Simulation summary

Nb on Si's site in diamond cubic Si (Fd-3m) (charge -1, spin 1, about Td symmetry, nucleus: Si with 4 Si at 2.34 to 2.36 Å, 3.89 Å from the atom with the most spin, mean of 12 alike) was studied in r²SCAN on HSE06 geometries, where its Voronoi spin population of the atom equals 0.018 electrons.

The complex formed by Al replacing Si and H at an interstitial site in 4H-carborundum (4H polytype, charge -1, spin 1/2, on the quasi-cubic site of Si, about Cs symmetry, nucleus: Si with 4 C at 1.85 to 1.90 Å, 3.89 Å from the atom with the most spin, mean of 2 alike) was studied in PBEsol on HSE06 geometries (remark: this charge is never the stable one), where its Voronoi spin population of the atom equals 0.022 electrons.